Simulation summary

HSE06+D3(BJ) predicts that BiSb3S2Se4 [Pm] has a formation energy from the elements of -0.3 eV/atom.
DFT (PBEsol) gives CuHg3Co4S8 [R-3m] a formation energy from the elements of -0.3 eV/atom.
r2SCAN meta-GGA predicts that Au2Cu3 [Immm] has a formation energy from the elements of 0.0 eV/atom.
DFT (PBEsol) predicts that MnP-type MoAs [Pnma] has a formation energy from the elements of -0.3 eV/atom.
RPA@PBEsol predicts that NbCo3C4 [Pm-3m] (remark: doubtful: it includes the strain energy of another functional's geometry) has a formation energy from the elements of 0.6 eV/atom.
r2SCAN meta-GGA gives Ta4AlGe [I422] a formation energy from the elements of -0.3 eV/atom.
SCAN+rVV10 gives Nb4WSi3 [I4/mcm] (remark: doubtful: it includes the strain energy of another functional's geometry) a formation energy from the elements of -0.6 eV/atom.
SG4 predicts that MgYSc2Zn4 [R-3m] (remark: doubtful: it includes the strain energy of another functional's geometry) has a formation energy from the elements of -0.3 eV/atom.